[RPBE//r2SCAN+rVV10] bare β-Si3N4(0001), reaction ZrCl4 → ZrCl3* + Cl* (dissociative adsorption), 1.50 nm² cell (remark: not checked against measurements): reactant adsorption energy (negative if bound) = -3.44 eV, energy of reaction from the separated reactants to the product, minimized over the sites tried = -3.70 eV